AcRu2As2 in I4/mmm
functional: r2SCAN+rVV10
volumetric mass density: 9.65 g/cm3
cohesive energy of the solid: 5.51 eV per atom
D(EF): 0.594 per eV per atom

KTlSe2 in I-4m2
functional: r2SCAN+rVV10
volumetric mass density: 5.56 g/cm3
decomposition energy (negative if stable): 46 meV/atom
cohesive energy of the solid: 2.93 eV per atom

Cr4Be3 in P6/mmm
functional: PBE
volumetric mass density: 5.62 g/cm3
cohesive energy of the solid: 3.99 eV per atom
D(EF): 1.15 per eV per atom

SrMn3O6 in R3
functional: r2SCAN
volumetric mass density: 5.23 g/cm3
decomposition energy (negative if stable): 92 meV/atom
cohesive energy of the solid: 5.12 eV per atom

kermesite (antimony oxysulfide) in P-1
functional: r2SCAN+D4
volumetric mass density: 4.80 g/cm3
experimental value: density 4.68 g/cm³ (kermesite, specific gravity)

LaI3 in Cmcm
functional: PBEsol
volumetric mass density: 5.61 g/cm3
experimental value: density 5.6 g/cm³ (orthorhombic, 298 K)

SmSI in R-3m
functional: rev-vdW-DF2
volumetric mass density: 5.26 g/cm3
decomposition energy (negative if stable): 6 meV/atom
experimental value: density 5.28 g/cm³ (rhombohedral, X-ray density)

CsCrBr2Cl in Cc
functional: r2SCAN+rVV10
volumetric mass density: 4.32 g/cm3
decomposition energy (negative if stable): 1 meV/atom
cohesive energy of the solid: 3.37 eV per atom